GGA-PBEsol run on CaF2 [Pnma] finished: electron effective mass = 0.54 m_e
GGA-PBE run on zinc blende indium(III) phosphide [F4̄3m] finished: B0 = 60 GPa; vs experiment: bulk modulus 71 GPa (cubic)
GGA-PBE run on LuScTa₂O₈ [Cm], -1% uniaxial strain parallel to [100] finished: electron effective mass = 0.99 m_e
r²SCAN run on TaNb₄N₅ [Amm2], +2.25% biaxial (001) strain at constant perpendicular cell length finished: nearest-neighbor distance averaged over all atoms = 2.251 Å, shortest bond length from N to its first coordination sphere = 2.229 Å, longest N–neighbour distance in the first coordination sphere = 2.281 Å